Within DFT (r2SCAN), HfZrFeRu (F-43m) is found to have a real part of the dielectric function at 633 nm of 11 and an absorptive part ε2 of the complex permittivity for 633 nm light of 20.
Within DFT (r2SCAN), jacutingaite (HgPt2Se3) is found to have a real part of the dielectric function at 633 nm of 9.3 and an absorptive part ε2 of the complex permittivity for 633 nm light of 19.
Within DFT (r2SCAN), Pd3CuZn12 (P4/mmm) is found to have a real part of the dielectric function at 633 nm of -12 and an absorptive part ε2 of the complex permittivity for 633 nm light of 13.
Ba4CaB3N6 (Im-3m) was studied in DFT (r2SCAN), where its real part of the dielectric function at 633 nm equals 2.8 and its absorptive part ε2 of the complex permittivity for 633 nm light equals 1.8.
CaMg6Al (Amm2) was studied in DFT (r2SCAN), where its real part of the dielectric function at 633 nm equals -25 and its absorptive part ε2 of the complex permittivity for 633 nm light equals 16.
Sr2In7Sn (P-4m2) was studied in DFT (r2SCAN), where its real part of the dielectric function at 633 nm equals 0.33 and its absorptive part ε2 of the complex permittivity for 633 nm light equals 25.
Within DFT (r2SCAN), La2RuZn (P2_1/m) is found to have a real part of the dielectric function at 633 nm of -2.1 and an absorptive part ε2 of the complex permittivity for 633 nm light of 24.
TmAuGe (P6_3mc) was studied in DFT (r2SCAN), where its real part of the dielectric function at 633 nm equals 23 and its absorptive part ε2 of the complex permittivity for 633 nm light equals 24.
Within DFT (r2SCAN), NiPd2Sn4 (C2/m) is found to have a real part of the dielectric function at 633 nm of -3.1 and an absorptive part ε2 of the complex permittivity for 633 nm light of 24.
Within DFT (r2SCAN), IrAu5Zn6 (C2/m) is found to have a real part of the dielectric function at 633 nm of -14 and an absorptive part ε2 of the complex permittivity for 633 nm light of 12.
Within DFT (r2SCAN), TaMo6 (I4/mmm) is found to have a real part of the dielectric function at 633 nm of -2.1 and an absorptive part ε2 of the complex permittivity for 633 nm light of 31.
ZrVCr (Imma) was studied in DFT (r2SCAN), where its real part of the dielectric function at 633 nm equals -7.6 and its absorptive part ε2 of the complex permittivity for 633 nm light equals 30.